Within HSE06, a (1 0 0)-oriented surface of Sc2Se [Pnma] (film 14.4 angstroms in thickness) is found to have a DOS near EF (about ±0.2 eV) of 0.700 states/eV per atom.

Within LDA, a (1 0 1)-oriented surface of CaRhSi [P4/nmm] (film 14.0 angstroms in thickness) is found to have a DOS near EF (about ±0.2 eV) of 0.594 states/eV per atom.

A (1 1 0)-oriented surface of AlIrMn2 [F-43m] (film 6.2 angstroms in thickness) was studied in r2SCAN+rVV10, where its DOS near EF (about ±0.2 eV) equals 0.395 states/eV per atom, its spin polarisation in the vicinity of the Fermi level equals -8.97 % and its maximum local spin moment equals 4.139 Bohr magnetons.

Within r2SCAN, a (0 0 1)-oriented surface of CoRh8 [I4/mmm] (film 5.6 angstroms in thickness) (remark: not the ground state; doubtful) is found to have a DOS near EF (about ±0.2 eV) of 1.312 states/eV per atom.

A (1 0 1)-oriented surface of Ag2Cu [P4/nmm] (film 8.2 angstroms in thickness) was studied in HSE06, where its DOS near EF (about ±0.2 eV) equals 0.279 states/eV per atom.

Within MVS, RhZnSb [F-43m] is found to have a DOS near EF (about ±0.2 eV) of 0.481 states/eV per atom and a ⟨vF⟩ of 8.701 10⁵ m/s.

A (0 1 0)-oriented surface of AgIn2Ni [Imm2] (film 8.6 angstroms in thickness) was studied in HSE06 (remark: doubtful: the cells may differ in a second way, such as a distortion that only some of them made, so their differences needn't come from the stated change), where its DOS near EF (about ±0.2 eV) equals 0.388 states/eV per atom.

Within LDA, a (0 1 0)-oriented surface of CuGaZr [Pnma] (film 4.1 angstroms in thickness) is found to have a DOS near EF (about ±0.2 eV) of 0.954 states/eV per atom.

Within r2SCAN, a (0 0 1)-oriented surface of YZn3 [Pnma] (film 5.0 angstroms in thickness) is found to have a DOS near EF (about ±0.2 eV) of 0.816 states/eV per atom.

A (0 0 1)-oriented surface of GaTi3 [Pmmn] (film 10.2 angstroms in thickness) was studied in HISS, where its DOS near EF (about ±0.2 eV) equals 0.553 states/eV per atom.

A (1 0 1)-oriented surface of Pt5Rh4Zn [P4/mmm] (film 8.1 angstroms in thickness) was studied in HSE06, where its DOS near EF (about ±0.2 eV) equals 0.826 states/eV per atom.

A (0 0 1)-oriented surface of Ba2O3Pd [Immm] (film 6.6 angstroms in thickness) was studied in PBEsol, where its DOS near EF (about ±0.2 eV) equals 0.158 states/eV per atom.